Calculated properties

With HSE06 on r2SCAN+rVV10 geometries, we obtain for wurtzite GaN with 4.17% Ca and 4.17% Ti on the cation sublattice (stress-free, one quasi-random Ga44Ca2Ti2N48 cell, uniform polarization reversal through the layered hexagonal structure) a computed band gap (at the transition state) of 2.72 eV.
With rev-vdW-DF2//r2SCAN+rVV10, we obtain for InCl3 adsorbed on bare Si(100), with buckled dimers (p(2×2)) (coverage 0.85 per nm², reacted: split into In (on Si) and 3 × Cl (on Si), 3 In-Cl bonds opened) (remark: the same calculation in r2SCAN+rVV10 missed its lab check; counts from the monomer, though the vapour can be largely dimers; other products may be lower) a reactive adsorption energy from the gas (negative if exothermic) of -4.56 eV.
With ωB97M-V//ωB97X-D3(BJ), we obtain for the gas-phase dissociation SiH2(OSiMe3)⁺ → SiH2 + OSiMe3⁺ (rearranged) (remark: not checked against measurements) a dissociation energy at 0 K of 3.75 eV.
Calculations on the reaction Ru(cyclo[CH2CHCHCHCHCH])* → Ru* + cyclo[CH2CHCHCHCHCH]* on Ru(10-11) with harmonic transition-state theory on RPBE//rev-vdW-DF2 (remark: the barrier may be too low, as DFT didn't follow the whole path) yield a log10 of the forward rate constant in s⁻¹ (200 °C) of 4.9, a log10 of the forward rate constant in s⁻¹ (300 °C) of 6.4, a log10 of the forward rate constant in s⁻¹ (400 °C) of 7.3 and a log10 of the backward rate constant in s⁻¹ (300 °C, per site at unit coverages) of 4.7.